Simulation summary

Formula; System; Method; Remark; NQCC C_Q for ¹⁷O [MHz]
InGaZnO4 with an amorphous structure; "O atom (bonded to 2 Ga and 1 Zn; to 2 Ga and 2 Zn without the defect; 3.68 Å from the defect) at an O vacancy (charge 0; the missing O was bonded to 2 In, 1 Ga and 1 Zn; nearest metals In at 2.1 Å, Zn at 2.2 Å, In at 2.3 Å, Ga at 2.4 Å and Zn at 3.3 Å)"; LAK on r²SCAN geometries; "such values missed their lab check; a learned potential made the glass"; 4.81